Calculated properties

In-Ga-Zn oxide (amorphous, 2:3:1 metal atomic ratio), O atom (bonded to 1 In, 1 Ga and 1 Zn; 3.54 Å from the defect) at interstitial H (charge +1; as a hydroxyl; nearest metals Ga at 2.5 Å, Zn at 2.6 Å, Zn at 2.8 Å, In at 2.9 Å and In at 2.9 Å)
functional: LAK on r²SCAN geometries
remark: such values missed their lab check; a learned potential made the glass
¹⁷O quadrupolar coupling constant C_Q: 4.85 MHz

amorphous In-Zn oxide (In:Zn = 1:2), O atom (of a hydroxyl; neighbours Zn at 1.97 Å (which has 4 O), Zn at 2.13 Å (5 O), In at 2.41 Å (6 O); H at 0.972 Å; 0.97 Å from the defect) at interstitial H (charge -1; as a hydroxyl; nearest metals Zn at 2.5 Å, Zn at 2.5 Å, In at 2.7 Å, In at 2.9 Å and Zn at 3.0 Å)
functional: DFT (r2SCAN)
remark: such values missed their lab check; a learned potential made the glass; it may ionize in a larger cell; metals trap two of the electrons, and in HSE06 such forms are almost never as stable as charge +1; includes a lasting rearrangement of the glass
¹⁷O quadrupolar coupling constant C_Q: -6.01 MHz
EFG asymmetry parameter η: 0.43